Simulation summary

Formula	System	Method	Remark	E_seg at the most stable segregation site, relative to an interstitial site in bulk Mo (negative if bound) [eV]
C at the Σ5 (310)/[001] symmetric tilt GB in body-centred cubic Mo	solute coverage of one atom per 0.78 nm²	RPBE	the same calculation in r2SCAN missed its lab check	-2.08